| Formula | Space group | Theory | Result |
|---|---|---|---|
| MoRuAu | I4mm, No. 107 | HSE06 | frequency of the lowest Γ-point optical mode (negative values denote imaginary frequencies) 93.47 1/cm |
| ordered Ta0.5Nb0.5As0.25Sb0.75 | Pmm2, No. 25 | PET-OMat-S (machine-learned potential) | Hill shear modulus 67.02 GPa; Young's modulus E in the Hill approximation 173.2 GPa; ν (Hill average) 0.292; longitudinal acoustic velocity (polycrystalline average) 4.794 km/s; polycrystalline transverse sound velocity 2.597 km/s; Debye characteristic temperature from elastic data 314.6 K |